Q: What does HSE06 on r2SCAN geometries give for an H atom (neighbours In at 1.89 Å (which has 5 O), In at 1.92 Å (5 O); nearest O at 2.62 and 2.69 Å) at interstitial H (charge -1; as H on metal; nearest metals In at 1.9 Å, In at 1.9 Å, Zn at 3.0 Å, Ga at 3.3 Å and In at 3.4 Å) in amorphous In-Ga-Zn oxide (In:Ga:Zn = 2:2:1) (remark: such values missed their lab check, which had only other elements; a learned potential made the glass; usually not the lowest form at this charge)?
A: The ²H QCC (C_Q) is 0.061 MHz and the asymmetry parameter of the nuclear quadrupole interaction is 0.20.